According to r2SCAN+rVV10, cubic NbC(100)/tetragonal NbPd3(001) has a work of separation per unit area of 3.19 J/m^2, a shortest interatomic distance across the interface of 2.07 Å and a work function of NbC minus that of NbPd3 of -1.12 eV.
At the r2SCAN+rVV10 level, monoclinic Al2O3(100)/cubic SiGe(110), coincidence cell 2 shows a work of separation per unit area of 0.266 J/m^2, a shortest interatomic distance across the interface of 3.11 Å and an interface dipole Δ of -0.100 eV.
According to r2SCAN+rVV10, tetragonal CuInS2(110)/cubic GaP(110) has a work of separation per unit area of 1.68 J/m^2, a shortest interatomic distance across the interface of 2.23 Å and an interface dipole Δ of -0.00354 eV.
At the r2SCAN+rVV10 with HSE06 band edges level, F-43m ZnSe(110) on Pcca BiGaO3(001) shows a VBO (ZnSe − BiGaO3) of 1.50 eV and a CBO (ZnSe − BiGaO3) of 0.903 eV.
According to r2SCAN+rVV10, P63/mmc LaSeF(10-10) on Pnma Sb2Se3(100) has a work of separation per unit area of 0.199 J/m^2, a shortest interatomic distance across the interface of 2.71 Å and an interface dipole Δ of 0.178 eV.
According to r2SCAN, monoclinic Co3Ni5 [P2/m] has a work of adhesion to MgO(001) (r2SCAN) of 0.77 J/m^2 and a r2SCAN wetting ratio Wa/Wc on MgO(001) substrates of 0.14.
According to r2SCAN+rVV10 with HSE06 band edges, P42/mnm TiO2(100) on Fm-3m NaH(100) has a VBO (TiO2 − NaH) of -2.55 eV and a CBO (TiO2 − NaH) of -4.07 eV.
According to r2SCAN+rVV10, orthorhombic NiGe(101)/cubic CdF2(111) (remark: this method failed a lab check: work of separation) has a work of separation per unit area of 0.779 J/m^2.
According to HSE06 + spin-orbit coupling, the In0.125Ga0.875As0.125Sb0.875–InAlSb (In fraction 0.125) heterointerface on GaSb(001) has a CBO (In0.125Al0.875Sb − In0.125Ga0.875As0.125Sb0.875) of 0.648 eV, a VBO (In0.125Ga0.875As0.125Sb0.875 − In0.125Al0.875Sb) of 0.299 eV, a calculated Eg(In0.125Ga0.875As0.125Sb0.875) of 0.404 eV and a calculated Eg(In0.125Al0.875Sb) of 1.35 eV.
According to r2SCAN+rVV10, hexagonal ZnO(10-10)/trigonal CaSb2O6(10-11) has a work of separation per unit area of 1.14 J/m^2, a shortest interatomic distance across the interface of 1.96 Å and an interface dipole Δ of -0.523 eV.
At the r2SCAN+rVV10 level, Fm-3m ZrN(100) on Fm-3m BaSe(100) shows a shortest interatomic distance across the interface of 3.03 Å and an interface dipole Δ of 0.0574 eV.
At the r2SCAN+rVV10 level, fluorite CaF2(110)/orthorhombic CsO(011) shows a work of separation per unit area of 0.345 J/m^2, a shortest interatomic distance across the interface of 2.34 Å and an interface dipole Δ of 1.45 eV.
According to r2SCAN+rVV10, P63/mmc Al5C3N(0001) on P63mc ZnO(0001)A has a work of separation per unit area of 2.28 J/m^2, a shortest interatomic distance across the interface of 1.96 Å and an interface dipole Δ of -0.00568 eV.
According to r2SCAN+rVV10 with HSE06 band edges, the cubic BaTe(100)/hexagonal CdS(11-20) heterojunction has a VBO (BaTe − CdS) of 0.403 eV and a CBO (BaTe − CdS) of 0.256 eV.
According to r2SCAN+rVV10, tetragonal PbClF(001)/cubic GaAs(110), coincidence cell 2 has a work of separation per unit area of 0.192 J/m^2, a shortest interatomic distance across the interface of 3.50 Å and an interface dipole Δ of 0.0370 eV.
According to r2SCAN+rVV10, cubic ErSb(100)/cubic SrS(100) (remark: this method failed a lab check: work of separation) has a work of separation per unit area of 1.17 J/m^2.
When ScSi (Cmcm) is measured, the density is 3.36 g/cm³ (CrB type). According to r2SCAN, CrB-type scandium monosilicide has a density of 3.36 g/cm3, an energy above the convex hull of competing phases of -79 meV per atom, a cohesive energy of 5.21 eV/atom and a density of states at the Fermi energy of 0.49 per eV per atom.
At the r2SCAN+rVV10 level, Fm-3m LiF(100) on I4/mmm KAgO(110) shows a work of separation per unit area of 0.362 J/m^2, a shortest interatomic distance across the interface of 2.04 Å and an interface dipole Δ of 0.668 eV.
According to r2SCAN+rVV10, cubic Co2MnSi(110)/tetragonal SnO2(100) (remark: this method failed a lab check: work of separation) has a work of separation per unit area of 2.31 J/m^2.
According to HSE06 + spin-orbit coupling, the InGaAs (In fraction 0.75)–InAlAs (In fraction 0.4375) heterointerface on AlAs0.25Sb0.75(001) has a CBO (In0.4375Al0.5625As − In0.75Ga0.25As) of 0.700 eV, a VBO (In0.75Ga0.25As − In0.4375Al0.5625As) of 0.190 eV, a calculated Eg(In0.75Ga0.25As) of 0.319 eV and a calculated Eg(In0.4375Al0.5625As) of 1.21 eV.
At the r2SCAN level, trigonal Rb3LuNb2O8 [P-3m1] shows a G of 27 GPa and a modulus of elasticity of 67 GPa.
According to r2SCAN with HSE06 band edges, an AuSi gate on a-Al2O3 (remark: a learned potential made the glass; doubtful) has a p-type barrier height of 4.00 eV.
Experimentally, Au on SnO2 has a Schottky barrier for electrons of 0.98 eV (298 K, photoresponse). At the r2SCAN+rVV10 with HSE06 band edges level, a fcc Au(100)/tetragonal SnO2(110) Schottky contact (remark: this method failed a lab check: a barrier's change between two metals on one substrate) shows an n-type barrier height of -0.0490 eV and a p-type barrier height of 2.90 eV.
At the HSE06 + spin-orbit coupling level, the InGaAs (In fraction 0.625)–InAlP (In fraction 0.6875) heterointerface on InP(001) shows a CBO (In0.6875Al0.3125P − In0.625Ga0.375As) of 0.795 eV, a VBO (In0.625Ga0.375As − In0.6875Al0.3125P) of 0.504 eV, a calculated Eg(In0.625Ga0.375As) of 0.536 eV and a calculated Eg(In0.6875Al0.3125P) of 1.83 eV.
According to r2SCAN+rVV10 with HSE06 band edges, P63mc ZnS(10-10) [4H polytype] on Pmn21 Cu3AsS4(010) has a VBO (ZnS − Cu3AsS4) of -0.967 eV and a CBO (ZnS − Cu3AsS4) of 1.51 eV.
According to r2SCAN+rVV10, tetragonal Ti5Te4(110)/orthorhombic Zn2SnO4(010) [spinel (110)] (remark: this method failed a lab check: work of separation) has a work of separation per unit area of 2.29 J/m^2.
According to r2SCAN, monoclinic Ge2Si2O7 [P2_1] has a G of 34 GPa and a modulus of elasticity of 57 GPa.
At the r2SCAN level, Ti3InB4 [P-6m2] (substrate: Al(111)) shows an ε_misfit on Al(111) (best simple lattice match) of 7.7 %, a strain ε of the best symmetry-retaining coincidence lattice with Al(111) of 6.6 %, an in-plane strain for the best simple symmetry-conserving match to the aluminum (111) substrate of 7.7 % and a minimum coincidence cell area A_min on Al(111) (misfit ≤ 2%) of 131 Å².
According to r2SCAN+rVV10 with HSE06 band edges, the tetragonal CdSnP2(110)/tetragonal ZnSnAs2(110) heterojunction has a VBO (CdSnP2 − ZnSnAs2) of -0.432 eV and a CBO (CdSnP2 − ZnSnAs2) of 0.124 eV.
According to r2SCAN, Mg2SnO4 [P4122] has a volume per atom of 12 Å³/atom.
According to r2SCAN+rVV10, orthorhombic PbO(100)/rhombohedral LaAlO3(0001) has a work of separation per unit area of 0.394 J/m^2, a shortest interatomic distance across the interface of 2.61 Å and an interface dipole Δ of 0.0160 eV.
According to r2SCAN+rVV10, P42/mnm IrO2(101) on P42/mnm TiO2(101) has a shortest interatomic distance across the interface of 1.97 Å and an interface dipole Δ of -0.308 eV.